| Compound | Symmetry | Case | Theory | Result |
|---|---|---|---|---|
| Zn6Au6Ca | P6/mmm | - | DFT (r2SCAN) | mean density of states in a window of roughly ±0.4 eV centred on EF 0.324 states/eV per atom |
| SrMg2Ag9 | C2/m | In substituting for Ag (site 1 of 3), 1 in 27 | DFT (LDA) | mean density of states in a window of roughly ±0.4 eV centred on EF 0.352 states/eV per atom |
| HfZrCS | P-3m1 | Te substituting for S, 1 in 8 | SG4 | mean density of states in a window of roughly ±0.4 eV centred on EF 0.220 states/eV per atom |
| Ru8Si3Ge | Pm | - | DFT-PBEsol | mean density of states in a window of roughly ±0.4 eV centred on EF 0.804 states/eV per atom; ΔE_mix vs. Pnma Ru2Si and Pnma Ru2Ge 3.735 meV per atom |